Computed values

Within PBEsol, AgCuAl2S4 (space group I-42m) is found to have an elastic constant C13 of 72.58 GPa, an elastic constant C33 of 105.9 GPa, an elastic constant C44 of 34.88 GPa, a Poisson's ratio (Hill average) of 0.357, a longitudinal speed of sound in a polycrystal of 5.654 km/s and a transverse speed of sound in a polycrystal of 2.662 km/s. Within r2SCAN, Sb (space group I4/mmm) is found to have a density of states within about 0.2 eV of the Fermi level of 0.640 states/eV per atom and a mean Fermi velocity of 14.46 10⁵ m/s.